First-principles data

crystal & system & method & remark & ¹¹⁵In C_Q magnitude (mean of the 7 sites with 5 O neighbors) [MHz] \\
\hline
a-InGaZnO$_4$ cooled at a rate of 270 × 10¹² K/s & metal with a share of the trapped electrons at an O vacancy (charge 0) & LAK on r²SCAN geometries & such values missed their lab check, which had only other elements; a learned potential made the glass; some sites aren't minima in HSE06; some sites include a lasting rearrangement of the glass & 234 \\